Simulation summary

| crystal | space group | system | method | remark | result | measured |
|---|---|---|---|---|---|---|
| titanium tin sulfide TiSnS4 | P-3m1 | biaxially strained by +2.25% in the (0001) plane, cell otherwise fixed | HSE06+D3(BJ) | - | computed band gap 1.3 eV | - |
| LaAs2O4Br | P4/mmm | - | MACE-MPA-0 (machine-learned potential) | - | formation energy from the elements -1.7 eV per atom | - |
| Ir-Cu-Al compound IrCuAl2 | P63mc | - | PBEsol | - | bulk resistivity at room temperature 14 μΩ·cm | - |
| Rb2PdF2Cl2 | Pmm2 | - | PET-MAD-S 1.6 (machine-learned potential) | - | softest optical mode frequency at q = 0 (negative if unstable) 70.97 cm-1 | - |
| B4 magnesium oxide | - | - | r2SCAN | - | computed direct gap Eg,dir 4.219 eV | MgO (Fm-3m): band gap 7.8 eV (direct) |
| copper mercury gallium selenide CuHg2GaSe4 | I-4 | - | r2SCAN | without LO-TO splitting | highest Γ-point phonon frequency 239 cm-1 | - |
| calcium indium oxide Ca2In2O5 | I-42m | - | PBEsol | - | formation energy from the elements -2.1 eV per atom | - |
| W-Pt-Cu compound WPtCu | P4/nmm | - | HISS+SOC | - | volume 14 Å^3/atom | - |
| copper(III) fluoride | P6322 | - | PET-MAD-S 1.6 (machine-learned potential) | without LO-TO splitting | highest Γ-point phonon frequency 537 cm-1 | - |
| TaVS5 | P-1 | - | LDA | - | density of states within about 0.4 eV of the Fermi energy 0.515 states/eV per atom | - |
| InAl4PAs4 | R3m | (0001) in-plane biaxial strain of +2% | PET-OMat-S+D3(BJ) (machine-learned potential) | - | volume 24 Å^3/atom | - |
| ordered In0.75Ga0.25N | I-42m | biaxially strained by +3% in the (001) plane, cell otherwise fixed | PET-MAD-S 1.6 (machine-learned potential) | - | ΔE vs. the undeformed cell 24.57 meV atom⁻¹; mean in-plane normal stress in the tension-positive convention 8.558 GPa | - |
| magnesium aluminum selenide MgAl2Se4 | I-42m | - | MACE-MPA-0+D3(BJ) (machine-learned potential) | - | volume 24 Å^3/atom | - |
| Ga4P2AsSb | P3m1 | ε = +2% along [1-100], all other strain components zero | r2SCAN | without LO-TO splitting | highest Γ-point phonon frequency 361 cm-1 | - |
| Li2CuAs | P63/mmc | - | HSEsol | - | volume 15 Å^3/atom | - |
| ScSeF | P63/mmc | - | AM05 | - | softest optical mode frequency at q = 0 (negative if unstable) 95.98 cm-1 | - |
| magnesium cadmium beryllium telluride MgCdBe4Te6 | P3m1 | - | PBEsol | - | computed band gap 1.3 eV | - |
| MgGaInSe2Te2 | C2 | - | r2SCAN | - | softest optical mode frequency at q = 0 (negative if unstable) 59.90 cm-1; ⟨ε∞⟩ 6.855; long-wavelength index of refraction (isotropic average) 2.618 | - |
| Mo2BGa | P63/mmc | - | SG4 | - | formation energy from the elements -0.3 eV per atom | - |
| Na2Li2HfO4 | C2/m | - | r2SCAN | doubtful | mh* (harmonic average over directions) 1.431 mₑ | - |
| titanium gallium carbide Ti6Ga2C | P4/mmm | uniaxial strain ε = -1% along [001] | PBEsol | - | density of states within about 0.2 eV of the Fermi energy 1.029 states/eV per atom; ΔE vs. the undeformed cell 0.681 meV atom⁻¹; uniaxial stress (tension positive) -1.494 GPa | - |
| ordered Ge0.5Si0.5O2 | Cmmm | (010) in-plane biaxial strain of +1.6% | WC | - | volume 9 Å^3/atom | - |
| Sn3Si4C3 | R3m | (0001) in-plane biaxial strain of +1% | HSE06 | - | volume 18 Å^3/atom | - |
| AlBN2 | P-4m2 | +0.75% biaxial strain in the (110) plane | r2SCAN | - | cell length a 2.803 Å; lattice parameter c 4.143 Å; density ρ 3.359 g cm⁻³; mean nearest-neighbor separation 1.700 Å; shortest center-to-vertex distance in the Al coordination polyhedron 1.841 Å; longest Al–X distance (X = first-shell neighbor) 1.841 Å | - |
| WPdPt | Cmcm | - | HSE06 | - | volume 15 Å^3/atom | - |
| ordered La2Se2.5S0.5 | Pm | - | r2SCAN | - | volume 30 Å^3/atom | - |
| barium zinc tungstate | Fm-3m | - | r2SCAN | - | softest optical mode frequency at q = 0 (negative if unstable) 120.3 cm-1 | - |
| RbKBaSrI6 | R3 | - | DD-r²SCANH | - | computed band gap 6.6 eV | - |
| K2TeI4 | I4/mmm | - | LDA | - | electron band mass 0.35 mₑ | - |
| yttrium gallium oxide Y3Ga5O4 | C2 | - | HSE06 | - | volume 18 Å^3/atom | - |
| LaPbO2Cl | P21/m | - | r2SCAN | - | electron band mass 0.71 mₑ | - |
| ordered NiS0.5Te0.5 | P-4m2 | same cell size and shape as Cu2STe | HSE06 | - | computed band gap 0.0 eV | - |